r2SCAN meta-GGA gives La3RhPd2Sn3 intermetallic (space group No. 189) a Fermi-level density of states of 0.34 per eV per atom.
r2SCAN+rVV10 gives C28H38Cl2Cu2N2P2PtS2 (space group P-1) a sulfur 3p occupation number per atom of 3.8, a normalized first moment of the occupied S 3p projected density of states about the VBM of -3.24 eV, a chlorine 3p occupation number per atom of 5.6 and a normalized first moment of the occupied Cl 3p projected density of states about the VBM of -3.36 eV.